Calculated properties

PBEsol ΔSCF on r2SCAN+rVV10 geometries predicts that an S atom (in F3S; bonded to 3 F, and to O of the surface) of reacted SF4 (split into F3S (on O) and F (on Hf)) on hydroxylated monoclinic HfO2(-111), with 2.3 terminal OH and 2.3 bridging OH per nm² (coverage 0.76 per nm²) (remark: not checked against measurements; other products may be lower; less sure, as electrons probably drifted into a level that the hole pulls down) has a XPS chemical shift of S 2p3/2 vs. S bonded to 4 F in SF$_4$(g) of -3.14 eV.